Calculated properties

PET-OMat-S (machine-learned potential) gives Mg2PtSi in No. 194 an energy of formation of -0.62 eV per atom.
GGA-PBEsol gives Au3AlGa2Te6 in No. 8 an energy of formation of -0.15 eV per atom.
GGA-PBEsol gives CsRbPdCl6 in F-43m an energy of formation of -1.27 eV per atom.
SevenNet-l3i5 (machine-learned potential) predicts that iridium monosilicide (IrSi) in No. 198 has an energy of formation of -0.60 eV per atom. Experimentally, IrSi (Pnma) has a formation enthalpy of -133.89 kJ/mol.
r²SCAN gives calcium iodide (CaI2) in No. 58 an energy of formation of -1.99 eV per atom. Measurements on CaI2 (P-3m1) find a formation enthalpy of -535 kJ/mol (298 K).
GGA-PBE predicts that TaNb3O10 in Cm (remark: doubtful: it includes the strain energy of another functional's geometry) has an energy of formation of -2.58 eV per atom.
PET-OMat-S (machine-learned potential) gives RuPtNi4Si6 in I-42m an energy of formation of -0.28 eV per atom.
r²SCAN gives ordered RuTa0.5Nb0.5O4 in No. 71 (remark: doubtful: it includes the strain energy of another functional's geometry) an energy of formation of -2.11 eV per atom.